Computed values

In5PSb4 (space group R3m) (+1.5% biaxial strain in the (0001) plane) was studied in MACE-MPA-0 (machine-learned potential), where its E(ε) − E(0) equals 4.180 meV atom⁻¹ and its half-trace of the in-plane stress tensor (compression negative) equals 1.289 GPa.